Calculated properties

With PET-MAD-S 1.6+D3(BJ) (machine-learned potential), we obtain for Ba2SrCaS4 [#10] a B0 of 52 GPa.
With MACE-MPA-0+D3(BJ) (machine-learned potential), we obtain for HfZr2Pt4Bi4 [#40] a B0 of 110 GPa.
With DFT (r2SCAN), we obtain for CePdAs2 [#129] a B0 of 103 GPa.
With PET-OMat-S (machine-learned potential), we obtain for Co3Zn2Si [#164] a B0 of 185 GPa.
Calculations on Cu2In2SnSb [#160] with MACE-MPA-0 (machine-learned potential) yield a B0 of 55 GPa.
Calculations on ZrCo7 [Fm-3m] (on the lattice of ZrIr7) with DFT (r2SCAN) yield a B0 of 54 GPa.
With rev-vdW-DF2, we obtain for La2SnBr2 [#164] a B0 of 24 GPa.
Calculations on YAl [Cmcm] with hybrid DFT (HSE06) (remark: doubtful: it relaxed to a cell whose proportions differ from the given one's by over 8%) yield a B0 of 38 GPa.